[PET-MAD-S 1.6 (machine-learned potential)] Mg2Hg3Se5 (I-4m2, no. 119): elastic stiffness constant C44 = 22.32 GPa, Voigt-Reuss-Hill Poisson ratio ν_VRH = 0.355, longitudinal wave velocity of the polycrystalline aggregate = 3.297 km s⁻¹, transverse acoustic velocity v_T in polycrystalline form = 1.564 km s⁻¹, Debye temperature derived from elastic moduli = 171.8 K
[SevenNet-0 (machine-learned potential)] Rh3Ag2Cu2 (I4mm, no. 107): elastic stiffness constant C44 = 58.57 GPa, Voigt-Reuss-Hill Poisson ratio ν_VRH = 0.367, longitudinal wave velocity of the polycrystalline aggregate = 4.297 km s⁻¹, transverse acoustic velocity v_T in polycrystalline form = 1.972 km s⁻¹, Debye temperature derived from elastic moduli = 271.1 K
[PET-MAD-S 1.6 (machine-learned potential)] In4NPSb2 (R3m, no. 160): elastic stiffness constant C44 = 19.07 GPa, Voigt-Reuss-Hill Poisson ratio ν_VRH = 0.349, empirically estimated Vickers hardness = 2.765 GPa, longitudinal wave velocity of the polycrystalline aggregate = 3.727 km s⁻¹, transverse acoustic velocity v_T in polycrystalline form = 1.793 km s⁻¹, Debye temperature derived from elastic moduli = 199.4 K
[MACE-MPA-0 (machine-learned potential)] ScPt5As (P4/mmm, no. 123), at the lattice parameters of ScPt5P: elastic stiffness constant C44 = 84.62 GPa, Voigt-Reuss-Hill Poisson ratio ν_VRH = 0.361, longitudinal wave velocity of the polycrystalline aggregate = 4.763 km s⁻¹, transverse acoustic velocity v_T in polycrystalline form = 2.222 km s⁻¹, Debye temperature derived from elastic moduli = 297.0 K
[PET-MAD-S 1.6 (machine-learned potential)] VB3 (R-3m, no. 166): elastic stiffness constant C44 = 160.9 GPa, Voigt-Reuss-Hill Poisson ratio ν_VRH = 0.185, longitudinal wave velocity of the polycrystalline aggregate = 10.68 km s⁻¹, transverse acoustic velocity v_T in polycrystalline form = 6.640 km s⁻¹, Debye temperature derived from elastic moduli = 1101 K
[PET-OMat-S (machine-learned potential)] Fe3Ir4Si (I4/mmm, no. 139) (remark: not the ground state): elastic stiffness constant C44 = 103.7 GPa, Voigt-Reuss-Hill Poisson ratio ν_VRH = 0.333, longitudinal wave velocity of the polycrystalline aggregate = 3.937 km s⁻¹, transverse acoustic velocity v_T in polycrystalline form = 1.970 km s⁻¹, Debye temperature derived from elastic moduli = 278.0 K
[SevenNet-0 (machine-learned potential)] BaAl2PbO6 (R-3, no. 148): elastic stiffness constant C44 = 22.56 GPa, Voigt-Reuss-Hill Poisson ratio ν_VRH = 0.296, longitudinal wave velocity of the polycrystalline aggregate = 5.039 km s⁻¹, transverse acoustic velocity v_T in polycrystalline form = 2.711 km s⁻¹, Debye temperature derived from elastic moduli = 362.8 K
[PET-MAD-S 1.6 (machine-learned potential)] LaPdAs (P-6m2, no. 187): elastic stiffness constant C44 = 34.65 GPa, Voigt-Reuss-Hill Poisson ratio ν_VRH = 0.303, longitudinal wave velocity of the polycrystalline aggregate = 4.120 km s⁻¹, transverse acoustic velocity v_T in polycrystalline form = 2.188 km s⁻¹, Debye temperature derived from elastic moduli = 258.1 K